bismuth copper sulfide (BiCuS2) [Pnma, orthorhombic] was studied in r²SCAN+SOC (remark: The undoped crystal's own electrons and holes change the coefficient by 10 μV/K or more up to 10¹⁹ per cm³ at 600 K and up to 10²⁰ at 900 K, and the second set's often at heavier doping and lower temperature too. Those values, of which some even have their sign reversed, hang on the gap, and on giving electrons and holes the same relaxation time. r2SCAN usually makes a gap too narrow. HSE06 gives these bands a gap of 1.07 eV), where its intrinsic electron or hole concentration at 300 K equals 1.5e+15 per cm³, its intrinsic electron or hole concentration at 600 K equals 1.2e+18 per cm³ and its intrinsic electron or hole concentration at 900 K equals 1.6e+19 per cm³.

CsAuTe [Pmma] was studied in HSE06+SOC, where its intrinsic electron or hole concentration at 900 K equals 1.8e+15 per cm³.

trisilver arsenate [P-43n, cubic] was studied in r²SCAN+SOC (remark: The undoped crystal's own electrons and holes change the coefficient by 10 μV/K or more up to 10²⁰ per cm³ at 300 K, up to 10²⁰ at 600 K and up to 10²¹ at 900 K, and the second set's often at heavier doping and lower temperature too. Those values, of which some even have their sign reversed, hang on the gap, and on giving electrons and holes the same relaxation time. r2SCAN usually makes a gap too narrow. HSE06 gives these bands a gap of 1.23 eV), where its intrinsic electron or hole concentration at 300 K equals 5.3e+18 per cm³, its intrinsic electron or hole concentration at 600 K equals 2.9e+19 per cm³ and its intrinsic electron or hole concentration at 900 K equals 6.9e+19 per cm³.

Within r²SCAN+SOC, silver indium selenide (AgIn3Se5) [P1, triclinic] (remark: The undoped crystal's own electrons and holes change the coefficient by 10 μV/K or more up to 10¹⁸ per cm³ at 900 K, and the second set's often at heavier doping and lower temperature too. Those values hang on the gap, and on giving electrons and holes the same relaxation time. r2SCAN usually makes a gap too narrow. HSE06 gives these bands a gap of 1.28 eV) is found to have an intrinsic electron or hole concentration at 600 K of 4.3e+15 per cm³ and an intrinsic electron or hole concentration at 900 K of 1.6e+17 per cm³.

Within r²SCAN+SOC, indium aluminum arsenide (In2AlAs3) [I-4m2, tetragonal] (remark: The undoped crystal's own electrons and holes change the coefficient by 10 μV/K or more up to 10¹⁸ per cm³ at 900 K, and the second set's often at heavier doping and lower temperature too. Those values hang on the gap, and on giving electrons and holes the same relaxation time. r2SCAN usually makes a gap too narrow. HSE06 gives these bands a gap of 1.03 eV) is found to have an intrinsic electron or hole concentration at 600 K of 4e+15 per cm³ and an intrinsic electron or hole concentration at 900 K of 1.1e+17 per cm³.

lanthanum iridium germanide (LaIrGe3) [I4mm, tetragonal] was studied in r²SCAN+SOC (remark: The undoped crystal's own electrons and holes change the coefficient by 10 μV/K or more up to 10²¹ per cm³ at 300 K, up to 10²¹ at 600 K and up to 10²¹ at 900 K, and the second set's often at heavier doping and lower temperature too. Those values hang on the overlap, and on giving electrons and holes the same relaxation time. HSE06 gives these bands no gap), where its intrinsic electron or hole concentration at 300 K equals 3e+21 per cm³, its intrinsic electron or hole concentration at 600 K equals 3.1e+21 per cm³ and its intrinsic electron or hole concentration at 900 K equals 3.1e+21 per cm³.

Within r²SCAN+SOC, titanium nickel bismuth antimonide (Ti3Ni4Bi2Sb2) [I-42m, tetragonal] (remark: The undoped crystal's own electrons and holes change the coefficient by 10 μV/K or more up to 10¹⁹ per cm³ at 600 K and up to 10²⁰ at 900 K, and the second set's often at heavier doping and lower temperature too. Those values, of which some even have their sign reversed, hang on the gap, and on giving electrons and holes the same relaxation time. HSE06 gives these bands a gap of 0.63 eV) is found to have an intrinsic electron or hole concentration at 300 K of 1.4e+15 per cm³, an intrinsic electron or hole concentration at 600 K of 9.8e+17 per cm³ and an intrinsic electron or hole concentration at 900 K of 1.3e+19 per cm³.

CuPtPS2 [Cmc21] was studied in HSE06+SOC, where its intrinsic electron or hole concentration at 600 K equals 5.6e+16 per cm³ and its intrinsic electron or hole concentration at 900 K equals 1.3e+18 per cm³.

Within r²SCAN+SOC, HgGeSe [Pmn21, orthorhombic] (remark: The undoped crystal's own electrons and holes change the coefficient by 10 μV/K or more up to 10¹⁹ per cm³ at 600 K and up to 10²⁰ at 900 K, and the second set's often at heavier doping and lower temperature too. Those values, of which some even have their sign reversed, hang on the gap, and on giving electrons and holes the same relaxation time. r2SCAN usually makes a gap too narrow. HSE06 gives these bands a gap of 0.45 eV) is found to have an intrinsic electron or hole concentration at 300 K of 1.5e+16 per cm³, an intrinsic electron or hole concentration at 600 K of 1.6e+18 per cm³ and an intrinsic electron or hole concentration at 900 K of 1e+19 per cm³.

Ga3CuP2Se2 [P-4m2, tetragonal] was studied in HSE06+SOC, where its intrinsic electron or hole concentration at 900 K equals 3.2e+15 per cm³.

Within HSE06+SOC, niobium ruthenium silicide (Nb2Ru3Si2) [R3m, rhombohedral] is found to have an intrinsic electron or hole concentration at 600 K of 1.2e+17 per cm³ and an intrinsic electron or hole concentration at 900 K of 2.2e+18 per cm³.

Within HSE06+SOC, ThGeS [I4/mmm, tetragonal] is found to have an intrinsic electron or hole concentration at 300 K of 8.2e+20 per cm³, an intrinsic electron or hole concentration at 600 K of 8.3e+20 per cm³ and an intrinsic electron or hole concentration at 900 K of 8.7e+20 per cm³.

dibismuth triselenide [C2/m, monoclinic] was studied in HSE06+SOC, where its intrinsic electron or hole concentration at 300 K equals 2.1e+14 per cm³, its intrinsic electron or hole concentration at 600 K equals 1.8e+17 per cm³ and its intrinsic electron or hole concentration at 900 K equals 2.4e+18 per cm³.

Within r²SCAN+SOC, skippenite (Bi2TeSe2) (remark: The undoped crystal's own electrons and holes change the coefficient by 10 μV/K or more up to 10¹⁹ per cm³ at 300 K, up to 10²⁰ at 600 K and up to 10²⁰ at 900 K, and the second set's often at heavier doping and lower temperature too. Those values, of which some even have their sign reversed, hang on the gap, and on giving electrons and holes the same relaxation time. r2SCAN usually makes a gap too narrow. HSE06 gives these bands a gap of 0.19 eV) is found to have an intrinsic electron or hole concentration at 300 K of 5.9e+17 per cm³, an intrinsic electron or hole concentration at 600 K of 6.5e+18 per cm³ and an intrinsic electron or hole concentration at 900 K of 2.4e+19 per cm³.

Within HSE06+SOC, In4SeS5 [Pmmn] is found to have an intrinsic electron or hole concentration at 900 K of 1.7e+16 per cm³.

Within r²SCAN+SOC, silver phosphide (Ag3P11) [Cm, monoclinic] (remark: The undoped crystal's own electrons and holes change the coefficient by 10 μV/K or more up to 10¹⁸ per cm³ at 900 K, and the second set's often at heavier doping and lower temperature too. Those values hang on the gap, and on giving electrons and holes the same relaxation time. r2SCAN usually makes a gap too narrow. HSE06 gives these bands a gap of 1.44 eV) is found to have an intrinsic electron or hole concentration at 600 K of 5.7e+15 per cm³ and an intrinsic electron or hole concentration at 900 K of 2.7e+17 per cm³.